DFT results

Crystal; Space group; Theory; Remark; Result
Ba3InRu2O9; P63/mmc; r²SCAN; -; "maximum spin moment within an atomic sphere 1.37 Bohr magnetons; total energy of the lowest non-AM ordering minus that of the lowest AM ordering -135 meV per magnetic atom"
Se2TeZr2; C2/c, No. 15; r²SCAN; -; maximum ρλ over the transport axes 34.5 ×10⁻¹⁶ Ω m²
La3Mn2N6; I4/mmm, No. 139; r²SCAN; -; "real permittivity ε′ at 633 nm 7.4; Im(ε) at 633 nm 7.8"
ordered Cs0.5Na0.5BH4; R-3m, No. 166; r²SCAN; -; "average volume of cesium atoms by Bader partitioning 37.7 Å³; average volume of sodium atoms by Bader partitioning 9.8 Å³; average volume of boron atoms by Bader partitioning 3.8 Å³; average volume of hydrogen atoms by Bader partitioning 11.1 Å³"
Ba2O11ScV3; P21/c, No. 14; r²SCAN; -; "barium 5p occupation number per atom 5.9; centre of gravity of the occupied Ba 5p states with respect to the top of the valence band -9.94 eV; scandium 3d occupation number per atom 1.1; centre of gravity of the occupied Sc 3d states with respect to the top of the valence band -2.58 eV; vanadium 3d occupation number per atom 3.0; centre of gravity of the occupied V 3d states with respect to the top of the valence band -2.98 eV"
C10H9BrClNO2; P21, No. 4; HSE; -; "calculated E_g^dir 4.91 eV; calculated band gap with SOC 4.91 eV"
Al3Au4Ca2; Cmce, No. 64; r²SCAN; metallic, and in good metals electrons carry most of the heat; "Pugh ratio (K/G) 3.20; v_l 3.76 km s⁻¹; transverse speed of sound 1.76 km s⁻¹; average sound velocity 1.99 km s⁻¹; Debye characteristic temperature 220 K; amorphous limit of the lattice thermal conductivity 0.56 W m⁻¹ K⁻¹"
Br4EuRa; C2/c, No. 15; r²SCAN+rVV10; -; net magnetic moment μ 1.17 μ_B/atom
F6NiPu; R-3, No. 148; r²SCAN+U; -; "elastic stiffness constant C11 36.5 GPa; elastic stiffness constant C12 -0.6 GPa; elastic stiffness constant C13 21.8 GPa; elastic stiffness constant C33 79.8 GPa; elastic stiffness constant C44 33.8 GPa; elastic stiffness constant C14 -12.3 GPa"
K2SrV4O12; P4/nbm; HSE; -; "calculated E_g^dir 4.60 eV; calculated band gap with SOC 4.60 eV"
F9In3V2; R-3c, No. 167; r²SCAN+U; -; ΔE_f -2.53 eV atom⁻¹
La2MnIr4Si3; P-4m2; r²SCAN; -; "modulus of rigidity 60.0 GPa; E 161 GPa; Poisson's ratio σ 0.34; mass per unit volume 11.1 g/cm^3; bulk modulus under hydrostatic loading 166 GPa; A_U 0.33"
ordered Ba1.5Ca3.5Ga2; C2/m, No. 12; r²SCAN; -; ΔE_f -0.28 eV atom⁻¹
BFeO4Zn; Pmc21, No. 26; r²SCAN+U; -; "elastic stiffness constant C11 229 GPa; elastic stiffness constant C12 117 GPa; elastic stiffness constant C13 100 GPa; elastic stiffness constant C22 343 GPa; elastic stiffness constant C23 132 GPa; elastic stiffness constant C33 299 GPa"
H3Na2Rb; Immm, No. 71; r²SCAN; -; valence-band separation E_v1 − E_v2 0.72 eV
BaEuO6Zr2; P4/mmm, No. 123; r²SCAN; -; ΔE_f -3.54 eV atom⁻¹